With GGA-PBEsol, we obtain for Hf$_{3}$TaC$_{4}$ in Pm$\bar{3}$m, cubic a lattice constant a of 4.558 angstrom, a volumetric mass density of 13.41 g/cc and a mean NN distance of 2.279 angstrom.
With GGA-PBE, we obtain for Co$_{6}$ZrPtGe$_{5}$ in P$\bar{6}$m2, hexagonal a V/N of 13.6 A^3/atom.
Calculations on PbRuO$_{3}$ in R3m, rhombohedral with GGA-PBE (remark: not the ground state; doubtful) yield an electronic DOS in a window of about ±0.2 eV centered on the Fermi energy of 0.503 states/eV per atom.
Calculations on Zn4InAlO7 in P63/mmc with r²SCAN yield a calculated E$_{gap}$ of 1.78 eV.
Calculations on Ti$_{3}$Pd$_{3}$Ga$_{2}$B in Amm2, orthorhombic with GGA-PBEsol yield a V/N of 14.0 A^3/atom.
With WC, we obtain for Na$_{2}$Zn in I4/mcm, tetragonal (same cell size and shape as Na$_{2}$Au) a calculated E$_{gap}$ of 0.00 eV.
Calculations on ZrHfN$_{2}$ in P4/mmm, tetragonal with r²SCAN yield a min. optical phonon freq. at Γ (imag. as negative) of 175.9 cm^-1.
Calculations on SbSI in Pnma, orthorhombic (+0.75% [001] uniaxial strain) with PBE+D3(BJ) yield a first-shell Sb bond distance (max.) of 2.686 angstrom and a mean lateral strain ε$_{lat}$ of -0.154 %.
Calculations on PbHf3O4H6 in Fm-3m (at 12 GPa) with DFT-LDA yield a V/N of 9.5 A^3/atom.
Calculations on Sr$_{2}$RuNbO$_{6}$ in P4/mmm, tetragonal with GGA-PBE yield a magnetic moment per atom of 0.07 μB per atom.
Calculations on ZnWO$_{4}$ in P2/c, monoclinic (shear strain of +1.5% between the [100] and [010] directions) with PET-OMAD-S+D3(BJ) (machine-learned potential) yield a strain energy per atom of 0.252 meV/atom and a shearing stress of 0.501 GPa.
With r²SCAN, we obtain for 2H-Ge (+3.6% (10$\bar{1}$0) biaxial strain) a strain energy per atom of 29.44 meV/atom and a mean in-plane stress σ$_{∥}$ (positive = tensile) of 5.325 GPa.
Calculations on ScCdInO$_{4}$ in R3m, rhombohedral (-1% (11$\bar{2}$0) biaxial strain) with GGA-PBEsol yield a lattice strain perpendicular to the (11$\bar{2}$0) planes of 1.278 %.
Calculations on VSnS$_{2}$Se$_{2}$ in P$\bar{3}$m1, trigonal with PBE+D3(BJ) yield a volumetric mass density of 5.175 g/cc, a mean NN distance of 2.549 angstrom, a lattice constant a of 3.573 angstrom, a unit-cell edge length c of 11.37 angstrom and a mean Sn-site bond distance (CN = 6) of 2.668 angstrom.
Calculations on MoSi$_{2}$C$_{3}$ in P3m1, trigonal with PET-MAD-S 1.6 (machine-learned potential) yield a V/N of 11.1 A^3/atom.
Calculations on Ti$_{5}$Nb$_{2}$N$_{7}$ in C2/m, monoclinic with PET-OMat-S (machine-learned potential) yield a compression modulus of 275 GPa.
With BLYP+D3, we obtain for Na$_{2}$CuP in Cmcm, orthorhombic (+2.4% [100] uniaxial strain) a calculated E$_{gap}$ of 0.74 eV.
Calculations on Ag4AlVO6 in F222 (+3% uniaxial strain along [010], other dimensions held) with GGA-PBE yield a mean NN distance of 1.987 angstrom, a minimum first-shell distance around V of 1.831 angstrom and a first-shell V bond distance (max.) of 2.053 angstrom.
Calculations on Al$_{2}$TeSe in R3m, rhombohedral with vdW-DF-C09 yield a min. optical phonon freq. at Γ (imag. as negative) of 57.17 cm^-1.
Calculations on InAlP2 in R3m (+2.4% uniaxial strain along [11-20]) with r²SCAN yield a directionally averaged hole effective mass (harmonic mean) of 0.288 m_0, a strain energy per atom of 4.388 meV/atom and an axial stress under uniaxial loading (tensile positive) of 2.521 GPa.
With PBE+D2, we obtain for NaPO3 in R3m (on the lattice of AgPO3) a calculated direct band gap of 3.118 eV.
With HSE06@PBE, we obtain for In4Al2P5Sb in Pm (-4.5% uniaxial strain along [001], other dimensions held) a calculated E$_{gap}$ of 1.25 eV.
With GLLB-SC, we obtain for θ-Al$_{2}$O$_{3}$ (+4.5% [010] uniaxial strain) an electron effective mass m* of 0.41 m_0.
With GGA-PBEsol, we obtain for PdNiAu$_{2}$Sn$_{4}$ in P$\bar{3}$m1, trigonal (+2.4% (0001) biaxial strain) a lattice strain perpendicular to the (0001) planes of -2.218 %.